First-principles data

formula	space group	functional	result
Br4ICl3	Imm2	rVV10	GH 6.28 GPa; Young's modulus (Voigt–Reuss–Hill average) 16.49 GPa; highest Γ-point phonon frequency of the simulation cell 252.0 cm-1; ΔE_mix vs. Cmcm BrCl and Cmcm BrI -16.16 meV per atom; νH 0.313
CsNa₂LaCl₆	R3	HSE06 hybrid DFT	theoretical minimum direct band gap 6.567 eV